We ran r2SCAN+rVV10 on a Cl atom (bonded to P, and to Hf of the surface; one of 2 alike) of intact adsorbed PCl3 on HfO$_2$($\bar{1}$11) (monoclinic, hydroxylated, 2.3 terminal OH nm⁻² + 2.3 bridging OH nm⁻²) (adsorption density 0.76 nm⁻²) (remark: at best metastable, as a reacted form is lower) and found that its bond length Cl-P is 2.10 Å, its bond length Cl-Hf (to the surface) is 2.94 Å and its height above the adsorbate-free surface's top heavy atom is 1.0 Å.